Computed values

We ran HSE06-D3(BJ)//r2SCAN+rVV10 on the reaction Ga(HCOO)3* → Ga(HCOO)3(g) at the added Ga atom (originally bonded to 6 F) on GaF3(01-12) with one added GaF3 unit (2.01 nm² cell) (remark: not checked against measurements; a state is an ion pair, not a neutral adsorbed molecule; a state may be metastable) and found that its E_des(etch product) is 3.14 eV.
When the reaction CaI2* → Ca vacancy + CaI2(g) at a top Ca atom (originally bonded to 7 F) on CaF₂(111) slab (surface area of 1.52 nm² per cell) is calculated with RPBE//r2SCAN+rVV10 (remark: not checked against measurements; a state may be metastable), the E_des(etch product) is 3.85 eV.